Compound  Symmetry  Case  Functional  Remark  Result  experiment
(010)-oriented monoclinic SrMnSe2O6 surface  #14  O-terminated, with a half layer of Se, O and SrO beneath, from the bulk band edges  HSE06  -  E_vac − E_CBM 2.41 eV  -
(010)-oriented monoclinic NbCa7Si2N9 surface  #11  terminated by a half layer of Ca, with Ca, a half layer of Ca and 2 N beneath  r²SCAN  The ionisation energy lies outside the usual range, so it may be wrong  empty surface state depth below E_C 2.07 eV; directionally averaged tensile surface stress -0.2 N/m  -
(11-1)-oriented monoclinic Sn2OF5 surface  #12  F-terminated, with F, F, Sn and F beneath and, on the other side, F-terminated, with SnO beneath  r²SCAN  -  mean surface energy γ 0.52 J m⁻²; half the trace of the mean surface stress tensor (tensile positive) 0.3 N/m  -
Sc2Ti2O7  C2/m  (110) surface, ending in O over O and Sc  r²SCAN  -  E_SS − E_V (filled surface states) 0.71 eV; directionally averaged tensile surface stress 1.9 N/m  -
(0001)-oriented 2H-molybdenum disulphide surface  -  S-terminated, with Mo beneath, from the bulk band edges  HSE06  -  E_vac − E_CBM 4.26 eV  MoS2 (P63/mmc): electron affinity 4 eV
Si2N2O  Cmc21  O on N's site next to a vacancy of Si  HSE06  O_N–v_Si can rearrange into a lower defect; the host may rearrange around v_Si(-2); v_Si can rearrange into a lower defect  association energy for O_N^• + Va_Si′′ ⇌ (O_N–Va_Si)′ (positive if bound) 3.73 eV  -
(11-1)-oriented monoclinic Mn2Sr5N6 surface  #15  terminated by Sr (out of SrN), with N (out of SrN) and Sr beneath, from the bulk band edges  r²SCAN  -  E_vac − E_CBM 2.55 eV  -
monoclinic barium diselenide  #15  Va_Se, in the growth that favours it most  r²SCAN+rVV10 with HSE06 band edges  -  E_form at the VBM (q = 0) 0.81 eV; E_form at the VBM (q = -1) 2.15 eV; E_form at the VBM (q = -2) 3.18 eV  -
Y2(CN2)3  C2/m  S on N's site, site 4i at 0.01 0 0.24  r²SCAN with HSE06 band edges  -  (-1/+1) level relative to the valence band maximum 2.37 eV; (-1/+1) level's depth below the conduction band minimum 1.20 eV  -
SrCaAuBi  F-43m  (111) surface, ending in half a plane of Au over Sr, from the bulk band edges  HSE06  -  E_vac − E_CBM 2.29 eV  -
γ-Sr2GeSe4  -  H_i  HSE06  -  (-1/+1) level relative to the valence band maximum 2.00 eV; (-1/+1) level's depth below the conduction band minimum 0.70 eV  -
monoclinic scandium(III) selenide  #12  Co_Sc, site 4g at 0 0.33 0  HSE06  -  (-1/0) level relative to the valence band maximum 0.05 eV; (-1/0) level's depth below the conduction band minimum 1.35 eV  -
(110)-oriented monoclinic yttrium dititanate surface  #12  O-terminated, with O and Y beneath, from the bulk band edges  r²SCAN  -  valence band maximum below the vacuum level 7.15 eV  -
monoclinic InSbSe  #8  hole self-trapping  r²SCAN+rVV10  no self-trapped carrier was found  energy gain of the trapped state over the delocalized state 0.00 eV  -
CaCuAs  P63/mmc  interstitial H  DD-RSH-CAM  -  (-1/0) level relative to the valence band maximum 0.00 eV; (-1/0) level's depth below the conduction band minimum 0.62 eV  -
(211)-oriented cubic Ta3SiN4 surface  #221  terminated by a half layer of Ta2N2, with TaSiN2 beneath  r²SCAN  -  vertical relaxation of surface tantalum (negative towards the centre of the slab) -0.38 angstrom; vertical relaxation of surface nitrogen (negative towards the centre of the slab) -0.39 angstrom  -
orthorhombic IrSbS  #61  H_i, in the growth that favours it most  r²SCAN with HSE06 band edges  -  formation energy (E_F = E_g/2) 1.69 eV  -
orthorhombic SnSr2  #62  B_Sn  r²SCAN with HSE06 band edges  -  (-1/0) level relative to the valence band maximum 0.50 eV; (-1/0) level's depth below the conduction band minimum 0.09 eV  -
(001)-oriented triclinic V2CuAg2BaO8 surface  #2  terminated by a half layer of Cu, with O, O, Ag, O, V, O and Ba beneath, from the bulk band edges  HSE06  -  E_vac − E_CBM 3.52 eV  -
monoclinic gallium(II) selenide  #12  F_Se, site 4i at 0.34 0 0.94  r²SCAN+rVV10 with HSE06 band edges  further charges may be stable  (-1/+1) level relative to the valence band maximum 1.18 eV; (-1/+1) level's depth below the conduction band minimum 0.98 eV  -
As2Te2Se  R-3m  Te vacancy, in the growth that favours it most  r²SCAN+rVV10 with HSE06 band edges  further charges may be stable  E_form at the VBM (q = +2) 0.12 eV; E_form at the VBM (q = 0) 1.22 eV  -
(010)-oriented orthorhombic Al7Cu5Ca surface  #44  CaCuAl3-terminated, with Al beneath  r²SCAN  -  E_vac − E_F 3.97 eV  -
(0001)-oriented trigonal Zn3MgSc2 surface  #164  terminated by a half layer of Mg, with Zn beneath  r²SCAN  -  directionally averaged tensile surface stress 0.7 N/m  -
(100)-oriented orthorhombic Zr2Te surface  #62  Te-terminated, with Zr and Zr beneath  r²SCAN  -  vertical relaxation of surface tellurium (negative towards the centre of the slab) 0.04 angstrom  -